Simulation summary

Crystal	Symmetry	Case	lab value	Theory	Result
NaBaVO4	Cmcm	-	-	r2SCAN	calculated density 4.09 g/cm3; energy relative to the most stable decomposition products 49 meV atom⁻¹; cohesive energy of the solid 5.53 eV/atom
LiTbO2	C2/m	-	-	r2SCAN	calculated density 6.31 g/cm3; energy relative to the most stable decomposition products 58 meV atom⁻¹
Ce2Mo2C3	C2/m	-	-	r2SCAN	calculated density 7.94 g/cm3; energy relative to the most stable decomposition products -48 meV atom⁻¹; cohesive energy of the solid 6.37 eV/atom; density of states at the Fermi level 0.66 per eV per atom
BeBC	P3̄m1	-	-	r2SCAN	calculated density 2.69 g/cm3; cohesive energy of the solid 5.75 eV/atom; density of states at the Fermi level 0.011 per eV per atom
BaY₂O₄	Fd3̄m	-	-	r2SCAN	calculated density 5.10 g/cm3; energy relative to the most stable decomposition products 31 meV atom⁻¹; cohesive energy of the solid 6.65 eV/atom
Rb2TiMoN4	I-4	-	-	PBE	calculated density 4.05 g/cm3; energy relative to the most stable decomposition products -56 meV atom⁻¹; cohesive energy of the solid 5.01 eV/atom
RaN₆	P1̄	-	-	r2SCAN	calculated density 4.59 g/cm3; cohesive energy of the solid 4.49 eV/atom; density of states at the Fermi level 0.429 per eV per atom
Sr₂SiO₄	Fd3̄m	-	Sr2SiO4 (orthorhombic, Pnma): density 4.5 g/cm³ (298 K)	r2SCAN	calculated density 4.54 g/cm3; cohesive energy of the solid 5.72 eV/atom
Ta₂Co₅Ir	P4/mmm	-	-	r2SCAN	calculated density 14.12 g/cm3; energy relative to the most stable decomposition products 26 meV atom⁻¹; cohesive energy of the solid 6.02 eV/atom; density of states at the Fermi level 0.48 per eV per atom
Nd₃Pt₃Sb₄	I4̄3d	-	-	r²SCAN+rVV10	calculated density 10.32 g/cm3; energy relative to the most stable decomposition products 38 meV atom⁻¹; density of states at the Fermi level 0.67 per eV per atom
ScNbTc₄	F4̄3m	-	-	r2SCAN	calculated density 9.00 g/cm3; energy relative to the most stable decomposition products 124 meV atom⁻¹; cohesive energy of the solid 6.11 eV/atom; density of states at the Fermi level 1.14 per eV per atom
Cs₂NiCl₆	Fm3̄m	-	-	PBE	calculated density 3.11 g/cm3; energy relative to the most stable decomposition products -35 meV atom⁻¹; cohesive energy of the solid 2.87 eV/atom
Na₃SbO₄	P2/c	no spin	-	PBE	calculated density 4.14 g/cm3; cohesive energy of the solid 3.93 eV/atom
CsCl-type TlF	-	-	TlF (Pbcm): cohesive energy 582 kJ/mol (heats of formation); TlF (orthorhombic, Pbcm): density 8.36 g/cm³	PBE	calculated density 9.20 g/cm3; energy relative to the most stable decomposition products 122 meV atom⁻¹; cohesive energy of the solid 3.19 eV/atom
Ca₂YN₂	R3̄m	-	-	r2SCAN	calculated density 3.25 g/cm3; energy relative to the most stable decomposition products 19 meV atom⁻¹; cohesive energy of the solid 4.88 eV/atom; density of states at the Fermi level 0.14 per eV per atom
Lu₂Cu₂AgAl	Cmcm	no spin	-	r2SCAN	calculated density 9.62 g/cm3; cohesive energy of the solid 4.14 eV/atom; density of states at the Fermi level 0.497 per eV per atom
LiTaS3	Cmcm	-	-	r2SCAN	calculated density 5.48 g/cm3; cohesive energy of the solid 4.88 eV/atom
Au4P2S6	C2	-	-	optB86b-vdW	calculated density 6.86 g/cm3; energy relative to the most stable decomposition products 43 meV atom⁻¹
Ba₂CdAs₂	I4/mmm	-	-	r2SCAN	calculated density 4.65 g/cm3; energy relative to the most stable decomposition products 119 meV atom⁻¹; cohesive energy of the solid 3.22 eV/atom
YScSe₃	Pnma	-	-	r²SCAN+rVV10	calculated density 5.14 g/cm3; energy relative to the most stable decomposition products 6 meV atom⁻¹; cohesive energy of the solid 5.41 eV/atom
Tl₃TaS₄	P6₃	-	-	r2SCAN	calculated density 5.55 g/cm3; energy relative to the most stable decomposition products 13 meV atom⁻¹; cohesive energy of the solid 4.06 eV/atom
Fe2VSi	Fm-3m	-	-	r2SCAN	calculated density 7.11 g/cm3; energy relative to the most stable decomposition products -32 meV atom⁻¹; cohesive energy of the solid 5.03 eV/atom; density of states at the Fermi level 0.36 per eV per atom
KCrF6	R-3	-	-	r2SCAN	calculated density 3.10 g/cm3; energy relative to the most stable decomposition products -59 meV atom⁻¹; cohesive energy of the solid 3.90 eV/atom
Ca₂Au₂ZnAs	Pmc2₁	no spin	-	r2SCAN	calculated density 8.04 g/cm3; cohesive energy of the solid 3.39 eV/atom; density of states at the Fermi level 0.203 per eV per atom